First-principles data

GGA-PBEsol run on tetragonal Hf₂IPSi₂ (P4mm, tetragonal), uniaxial strain ∥ [001]: +2%, transverse dimensions constant finished: average nearest-neighbor distance ⟨dNN⟩ = 2.663 Å, d_min(P–first shell) = 2.648 Å, longest center-to-vertex distance in the P coordination polyhedron = 2.648 Å
GGA-PBEsol run on trigonal GeMgN₂ (P3m1, trigonal), ε_biax = +1% in the (0001) plane finished: min. optical phonon freq. at Γ (imag. as negative) = 157.6 cm⁻¹
PW91 run on trigonal hafnium titanium molybdenum nitride HfTiMoN₃ (P3m1, trigonal) finished: atomic volume = 10.5 Å³ per atom
GGA-PBEsol run on ScBiFe2O6 (R3), +1.5% biaxial strain in the (0001) plane finished: εzz (z normal to the (0001) plane) = -1.941 %
GGA-PBE run on monoclinic magnesium cadmium zinc oxide Mg₂CdZnO₄ (Pm, monoclinic), ε_biax = +1.6% in the (001) plane finished: longest center-to-vertex distance in the Zn coordination polyhedron = 2.050 Å, εzz (z normal to the (001) plane) = -1.609 %
r²SCAN run on orthorhombic As₂Cu₃I₂Ta (Cmm2, orthorhombic) (remark: doubtful) finished: CBM effective mass = 1.24 m₀
GGA-PBE run on monoclinic zirconium ruthenium platinum silicide Zr₄RuPt₃Si₄ (Pm, monoclinic) finished: electronic density of states near the Fermi level (within about 0.4 eV) = 0.516 states/eV per atom
PET-MAD-S 1.6 (machine-learned potential) run on WTeMo2O12 (Cm), -1.5% biaxial strain in the (001) plane finished: atomic volume = 13.6 Å³ per atom